Calculated properties

A surface Si atom (bonded to 2 Si and 3 Ti, and to F of the adsorbate; 0.1 Å below the adsorbate-free surface's top heavy atom) beside reacted WF6 (split into F4W (on Si and Ti), F (on Si and Ti) and F (on Ti)) on pristine (001) facet of C54-type TiSi2 (coverage 0.64 per nm²) was studied in r²SCAN ΔSCF on r²SCAN+rVV10 geometries (remark: its lab check passed, but had no case like this; the thin slab distorts; the surface is metastable, as it has a lower form; other products may be lower), where its Fermi-referenced Si 2p3/2 XPS binding energy calibrated to a single measured peak equals 100.16 eV, its Si 2p3/2 relative binding energy (substrate line set to zero) equals 1.19 eV, its ΔBE_initial(Si 2p3/2) vs. substrate peak equals 1.16 eV and its final-state (screening) contribution to the Si 2p3/2 binding energy shift from the substrate line equals 0.03 eV. B on the N site (B_{N}) in ordered Sc0.125Al0.875N (space group Cm) (an ordered alloy, on the 2a site with 4 Al neighbours at a mean 1.94 Å) was studied in HSE (remark: the host's gap may be too narrow), where its transition level ε(1-/2-) measured from the VBM equals 3.33 eV and its transition level ε(1-/2-) measured down from the CBM equals 2.05 eV. Al(N(CH3)2)2F adsorbed on Al-terminated γ-TiAl(110) was studied in RPBE//rev-vdW-DF2 (remark: the same calculation in rev-vdW-DF2 missed its lab check), where its adsorption energy (negative values indicate binding) equals -1.57 eV and its reaction energy of formation from solid aluminum and the gases CH4, NH3, HF and H2 equals 1.41 eV. Within RPBE on r²SCAN+rVV10 geometries, single Sb atom on Se-deficient freestanding monolayer 1H-WSe2, two neighbouring Se atoms removed from the top surface (remark: not checked against measurements) is found to have a permeation barrier through the sheet from the upper side, relative to the adsorption site where the atom lands of 5.58 eV and a penetration barrier from below, relative to the landing site of 3.08 eV. The reaction SiH3* → SiH2* + H* (decomposition of an adsorbed fragment; the group's H moves to a surface Si atom that is two bonds from its site) at two neighbouring top atoms (Si-SiH3 and bare Si) on otherwise H-covered 4H-SiC(0001) (0.98 nm² cell) was studied in HSE06-D3(BJ)//r²SCAN+rVV10 with a ωB97M-V cluster correction (remark: r2SCAN+rVV10 missed its lab check on barriers), where its activation barrier equals 0.50 eV and its ΔE‡_rev equals 0.74 eV. An O atom (neighbours Ga at 1.90 Å (which has 4 O), In at 2.22 Å (6 O), In at 2.32 Å (6 O)) in amorphous mixed oxide of indium, gallium and zinc in the atomic proportions 3:1:1 (defect-free, quenched sample 4, 1 eV broadening, energy scale calibrated to ZnO's measured peak) was studied in r²SCAN with a full core hole (remark: not checked against measurements; a learned potential made the glass), where its maximum cross-section σ_max of the 1st of 3 O K-edge absorption peaks equals 1.34 Mb, its O K-edge absorption cross section at the 2nd of 3 peaks equals 0.80 Mb and its maximum cross-section of the 3rd of 3 peaks in the O K-edge absorption spectrum equals 0.42 Mb. Within r²SCAN, TaAl3 (space group I4/mmm) (D022 structure, in tension along [110], other stresses relaxed) is found to have a minimum eigenvalue of the acoustic tensor at 15% tensile strain of 31.3 GPa. HfO2 (T phase, P42/nmc symmetry) (stress-free) was studied in GGA-PBEsol, where its shortest cell edge in the pseudocubic setting equals 5.045 Å, its intermediate-length cell edge in the pseudocubic setting equals 5.045 Å and its maximum pseudocubic lattice parameter equals 5.168 Å. Within HSE, a Si self-interstitial (Si_{i}) in β-Si3N4 (space group P63/m) (charge -3, spin 1/2, about C3h symmetry, nucleus: N with 3 Si at 1.73 to 1.82 Å, 2.73 Å from the atom with the most spin, mean of 3 alike) is found to have an isotropic part of the nitrogen-14 hyperfine tensor of -0.31 MHz, a dipolar hyperfine coupling T of ¹⁴N (A∥ = A_iso + 2T) of 0.26 MHz, a CQ(¹⁴N) of -2.44 MHz, an asymmetry parameter η of 0.24, a spin-up minus spin-down electron count in the atom's Voronoi cell of 0.006 electrons and a p-orbital spin population in the atom's PAW sphere of 0.001 electrons. Within ωB97X-D3(BJ), gaseous RhH (name: rhodium monohydride) is found to have a ZPVE of 0.122 eV and a harmonic wavenumber (ωe) of 1967 cm-1. Within r²SCAN+rVV10, the etch step *WCl + *Cl → WCl2(g) (the W is an adatom, and takes Cl from the terrace) on Cl-covered W(110) (0.9 Cl atoms per nm² on the terrace) (1.13 nm² cell) (remark: not checked against measurements; the open-shell product is less sure) is found to have a reaction energy with the separated products as the final state of 6.97 eV and a desorption energy of the product molecule of 6.95 eV. Within B3LYP-D4/C-PCM, the second intermediate in the aqueous cleavage of the Si-O bond of Si(OSi(OH)3)2F-OSi(OH)3 (a cluster model of SiO2) by HF2⁻ (3 further explicit waters, etchant at 1 mol/L, associative path; at this point: adduct) is found to have a Si–O distance to the leaving group of 1.968 Å. gaseous Mo(allyl)3 (name: tris(allyl)molybdenum) was studied in ωB97M-V//ωB97X-D3(BJ), where its ΔE for anion relaxation from the neutral equilibrium structure equals -0.22 eV. An O atom (bonded to 1 In and 2 Ga at 1.87 to 2.23 Å) in amorphous phase of InGaZnO4 (270 K/ps quench) (defect-free, quenched sample 1) was studied in r²SCAN with semicore states (remark: such values missed their lab check; a learned potential made the glass), where its ¹⁷O quadrupole coupling constant (C_Q) equals 3.73 MHz. Within rev-vdW-DF2, the transition state for O diffusion into Si-terminated NiSi2(111) (2.0 O atoms/nm², between its most stable site on the surface and that up to 2.58 Å deep) is found to have a lower frequency of the two O modes orthogonal to the reaction coordinate in a rigid host of 317 cm-1 and a wavenumber ν̃ of the higher of two localised O modes across the path in a static lattice of 636 cm-1. Within transition-state theory on RPBE//r²SCAN+rVV10, the etch step *Ga + *OH + HBr(g) → *Ga-Br + H2O(g) (HBr turning OH into H2O) on GaAs(110), with one OH on each top Ga and one H on each top As (1.35 nm² cell) (remark: not checked against measurements; a higher saddle may lie on the way; the saddle covers only a later part of the step; the surface is metastable, as it has a lower form) is found to have a log10 k_forward (s⁻¹) from the initial state, 25 °C of 8.0, a log10 k_forward (s⁻¹) from the initial state, 250 °C of 9.8 and a log10 k_forward (s⁻¹) from the initial state, 600 °C of 10.7.